At the PBEsol level, tetragonal O5 S2 Sm2 Ti2 (101) in I4/mmm (film thickness 7.5 Å) shows a net moment of 0.9 μB per atom.
According to PBEsol, a Si_Ga center in rhombohedral Al2 Ga1 Pt4 Y1 in R3̄m (1 of 4 replaced) has a density of states within about 0.4 eV of the Fermi level of 0.257 states/eV per atom.
According to vdW-DF-C09, a Ta_W⁰ center in rhombohedral C3 Nb1 Ta2 W1 in R3m (28-atom supercell, referenced to the pure elements) (remark: doubtful: it includes the strain energy of another functional's geometry) has a defect formation energy of -1.0 eV.
According to PBEsol, KLi2Sb in Pmmn has a density of 2.703 g/cm³, a mean distance to the nearest neighbour of 2.965 Å, a lattice constant a of 4.752 Å, a lattice constant b of 6.998 Å, a lattice constant c of 6.456 Å and a mean distance from Sb to its 6 nearest neighbours of 2.795 Å.
At the PBEsol level, tetragonal Ni1 Ru1 Si2 Sr1 in I4̄m2 shows an elastic constant C33 of 103.8 GPa, an elastic constant C44 of 84.67 GPa, a Poisson's ratio (Hill average) of 0.208, a longitudinal speed of sound in a polycrystal of 5.665 km/s, a transverse speed of sound in a polycrystal of 3.441 km/s and an elastic Debye temperature of 441.6 K.
According to PBEsol, spinel CdIn₂Se₄ (remark: doubtful: the average over energy may be far from the value at the Fermi level itself, and can even change the other way) has a density of states within about 0.4 eV of the Fermi level of 0.260 states/eV per atom.
At the PET-OMat-S (machine-learned potential) level, the (11-20) surface of NiCu2Al in R3m (7.9 Å film) shows a surface energy of 1.5 J/m².
According to PBEsol, monoclinic Au2 La8 Pt1 in C2/m has a volume of 29 Å³ per atom.
According to r²SCAN, a neutral Zn vacancy (site 3 of 3) in CaAg2Zn9 in C2/m (36-atom cell) (remark: doubtful: a label or description may not fit the structure that was computed) has a density of states within about 0.4 eV of the Fermi level of 0.252 states/eV per atom.
According to GW (G₀W₀@r2SCAN), a V_S⁰ center (next to 1 Cd and 3 Zn) in monoclinic Cd3 S2 Te6 Zn5 in Cm (32-atom host supercell) has a theoretical widest gap near the Fermi level of 1.587 eV and a theoretical gap between filled and empty levels of 1.587 eV.
At the r²SCAN level, a Zn_Ag center (next to 5 Ag and 7 Au) in monoclinic Ag5 Au7 in C2/m (1 of 15 replaced) (remark: doubtful) shows a density of states within about 0.4 eV of the Fermi level of 0.232 states/eV per atom.
According to HSE06, monoclinic Fe2 Pd8 Sb1 in C2/m has a density of states within about 0.4 eV of the Fermi level of 0.388 states/eV per atom, a spin polarisation near the Fermi level of -35.81 % and a largest spin moment on one atom of 3.768 μB.
According to LDA, hexagonal Ca2 Mg6 Y1 in P6/mmm (remark: doubtful) has a density of states within about 0.2 eV of the Fermi level of 0.799 states/eV per atom.
At the r²SCAN level, a (100) slab of Al4 Mg1 Y1 (thickness ≈ 9 Å, indexed as {11-20} in the underlying hexagonal cell) shows a theoretical band gap of 0.0 eV.
According to MACE-MPA-0 (machine-learned potential), a Cl_S center (next to 4 Zn) in tetragonal Mg2 S4 Se1 Zn3 in I4̄m2 (1 of 12 replaced) has a substitution energy of 0.2 eV.
At the PET-OMat-S (machine-learned potential) level, Cd substituting for Ag in Ca2Pd2Ag in C2/m (1 in 6) shows a substitution energy of -0.3 eV.